Computed values

- Hf4CN3 in No. 166: DFT-PBEsol G 179 GPa, elastic modulus (E) 441 GPa
- Ag6CdF12(11-20) in No. 148: DFT-r2SCAN γ_surf 0.32 J m-2